First-principles data

We ran r²SCAN on hexagonal CePt2B (P6222) (remark: the magnetic order is undecided) and found that its largest site-resolved magnetic moment is 0.92 Bohr magnetons, its saturation magnetic polarisation Js is 0.17 T and its absolute DOS spin polarization at EF is 27 %.